Computed values

When S on Si's site in 4H-SiC (P63mc) (4H polytype, charge -1, spin 1/2, on the quasi-cubic site of Si, about Cs symmetry, nucleus: Si with 4 C at 1.88 to 1.89 Å, 1.88 Å from the atom with the most spin, mean of 2 alike) is calculated with r²SCAN on HSE06 geometries (remark: the isotropic part lacks core polarization), the isotropic ²⁹Si hyperfine coupling a is 8.99 MHz and the axial ²⁹Si hyperfine coupling b (A∥ = a + 2b) is -1.14 MHz.
We ran PBEsol on HSE06 geometries on a defect pair of a Hf-on-Si substitution and a P-on-Si substitution in β-Si3N4 (P6_3/m, no. 176) (charge 0, spin 1/2, about C1 symmetry, nucleus: Si with 4 N at 1.73 to 1.74 Å, 4.61 Å from the atom with the most spin) (remark: this charge is never the stable one; the isotropic part lacks core polarization) and found that its isotropic ²⁹Si hyperfine coupling a is -68.5 MHz and its axial ²⁹Si hyperfine coupling b (A∥ = a + 2b) is -3.87 MHz.
When Ga on Si's site next to interstitial Cr in diamond cubic Si (Fd-3m) (charge +1, spin 2, about Cs symmetry, nucleus: Si with 4 Si at 2.33 to 2.41 Å and 1 Cr at 2.54 Å, 2.54 Å from the atom with the most spin) is calculated with DD-PBE0 on HSE06 geometries (remark: the isotropic part lacks core polarization), the isotropic ²⁹Si hyperfine coupling a is 7.95 MHz and the axial ²⁹Si hyperfine coupling b (A∥ = a + 2b) is -0.81 MHz.